crystal  space group  method  result
Sc3HfSi8  Pmm2  r2SCAN  bulk modulus B 102 GPa
Ti<sub>4</sub>Ta<sub>2</sub>In intermetallic  #12  r2SCAN  V/N 18.2 A^3/atom
AlCrF6  P-31c  r2SCAN+U  principal EFG component V<sub>zz</sub> at the Al site -0.40 ×10²¹ V/m²; electric field gradient asymmetry η at the aluminum nucleus 0.00; Al NQCC (absolute value) 1.43 MHz; highest nuclear quadrupole resonance frequency of aluminum 0.430 MHz; principal EFG component V<sub>zz</sub> at the Cr site -0.29 ×10²¹ V/m²; electric field gradient asymmetry η at the chromium nucleus 0.00
CaMgSn intermetallic  #11  r2SCAN  elastic constant C<sub>44</sub> 37.6 GPa; elastic constant C<sub>55</sub> 35.1 GPa; elastic constant C<sub>66</sub> 38.2 GPa; elastic constant C<sub>15</sub> -1.4 GPa; elastic constant C<sub>25</sub> 0.7 GPa; elastic constant C<sub>35</sub> 0.2 GPa